Computed values

Crystal & System & Functional & Remark & Shortest adsorbate-to-substrate H–Mo bond distance [angstrom] \\
\hline
H(ads) on Mo(321) with an existing NH coverage of 14.4 nm⁻² & lateral cell area: 1.11 nm² & rev-vdW-DF2 & the search may have missed a lower arrangement of the layer & 1.87 \\